Simulation summary

monoclinic ZrO2 in P21/c, interstitial H, charge 0, spin 1/2, about C1 symmetry, nucleus: Zr with 7 O at 2.08 to 2.26 Å, 3.24 Å from the atom with the most spin; DD-PBE0 on HSE06 geometries (remark: this charge is never the stable one); site spin magnetisation (Voronoi-cell integration) 0.150 electrons